compound; symmetry; system; theory; result
Al2 In1 Mg1 Sr1; No. 44; Ba_Sr defect, 1 in 9; SG4; density of states within about 0.4 eV of the Fermi level 0.319 states/eV per atom
Ir2RhS8; P-1; -; TASK; computed band gap 0.0 eV